Calculations on CaIn₂Te₄ (space group R-3m) with r2SCAN+rVV10 yield a crystal density of 5.09 g/cm³ and an E_coh of 3.31 eV atom⁻¹.
Calculations on palladium difluoride (PdF₂) (space group I4/m) with r²SCAN yield a crystal density of 4.57 g/cm³, an energy relative to competing phases of 63 meV per atom and an E_coh of 3.30 eV atom⁻¹. In the lab, PdF2 (phase not stated) shows a cohesive energy of 3.46 eV per atom (heats of formation). In the lab, PdF2 (rutile, P42/mnm) shows a density of 5.85 g/cm³.
With r2SCAN+U, we obtain for CuBe₃AlO₅ (space group P6₃mc) a crystal density of 4.10 g/cm³ and an energy relative to competing phases of 5 meV per atom.
With r²SCAN, we obtain for TiVP4 (space group Cm) a crystal density of 4.26 g/cm³, an energy relative to competing phases of 115 meV per atom, an E_coh of 4.49 eV atom⁻¹ and an electronic density of states at the Fermi level N(E_F) of 0.40 per eV per atom.